Computed values

Calculations on MgGeN2 (space group R-3m) with r²SCAN+D3(BJ) yield an energy of formation of -0.57 eV/atom.

Calculations on Pt2Ni3Si4 (space group P3m1) with r2SCAN meta-GGA yield an energy of formation of -0.35 eV/atom.

With HSE06 hybrid DFT, we obtain for HgMg2ZnTe4 (space group Pmm2) an energy of formation of -0.73 eV/atom.

Calculations on Mn2InGe (space group P4/mmm) with RPA@PBEsol (remark: doubtful: it includes the strain energy of another functional's geometry) yield an energy of formation of 0.09 eV/atom.

With GGA-PBEsol, we obtain for TaAu3 (space group Pm-3m) an energy of formation of 0.27 eV/atom.

Calculations on Ag2ZnSiSe2Te2 (space group C2) with DFT-LDA (remark: doubtful: it includes the strain energy of another functional's geometry) yield an energy of formation of -0.06 eV/atom.

With TPSS, we obtain for TiTaO4 (space group I-4m2) (remark: doubtful: it includes the strain energy of another functional's geometry) an energy of formation of -2.85 eV/atom.

With MACE-MPA-0 (machine-learned potential), we obtain for P4N6O (space group Pnnm) an energy of formation of -0.63 eV/atom.

Calculations on Y4AsC2Se (space group P2/m) with r²SCAN+SOC yield an energy of formation of -1.19 eV/atom.

Calculations on Ca5Au4Mg (space group P4/mmm) with WC (remark: doubtful: it includes the strain energy of another functional's geometry) yield an energy of formation of -0.59 eV/atom.

Calculations on Sn3WTe2S2Se4 (space group Pm) with r²SCAN+rVV10 yield an energy of formation of -0.27 eV/atom.

With HSE06 hybrid DFT, we obtain for ScNi4Li (space group F-43m) (remark: doubtful: it includes the strain energy of another functional's geometry) an energy of formation of -0.25 eV/atom.

Calculations on Co3RuNi4 (space group P4/mmm) with GGA-PBEsol yield an energy of formation of 0.07 eV/atom.

Calculations on Fe3Pd8 (space group C2/m) with SevenNet-l3i5 (machine-learned potential) yield an energy of formation of -0.06 eV/atom.

Calculations on Y2Sc2Ge2N (space group I4/mmm) with MS0 (remark: doubtful: it includes the strain energy of another functional's geometry) yield an energy of formation of -1.24 eV/atom.

Calculations on TiAgCu2 (space group Pmm2) with r²SCAN+rVV10 (remark: doubtful: it includes the strain energy of another functional's geometry) yield an energy of formation of 0.13 eV/atom.

Calculations on NiAg2Mn2O6 (space group R3) with rMS-RPBEl (remark: doubtful: it includes the strain energy of another functional's geometry) yield an energy of formation of -1.03 eV/atom.

With r2SCAN meta-GGA, we obtain for YCuZnGa2 (space group I4mm) an energy of formation of -0.48 eV/atom.

Calculations on AgCuAl2Te4 (space group I-4) with PET-OMat-S (machine-learned potential) yield an energy of formation of -0.35 eV/atom.

Calculations on BaMgBi2 (space group I4/mmm) with r2SCAN meta-GGA yield an energy of formation of -0.81 eV/atom.

Calculations on Ta4SnC2S (space group P-6m2) with r2SCAN meta-GGA yield an energy of formation of -0.62 eV/atom.

With SCAN+rVV10, we obtain for HfMnRhIr (space group P-42m) (remark: doubtful: it includes the strain energy of another functional's geometry) an energy of formation of -0.85 eV/atom.

Calculations on Nb2WReSe8 (space group Pmm2) with r²SCAN+rVV10 yield an energy of formation of -0.70 eV/atom.

With r2SCAN meta-GGA, we obtain for Zr2V2C3 (space group C2/m) an energy of formation of -0.87 eV/atom.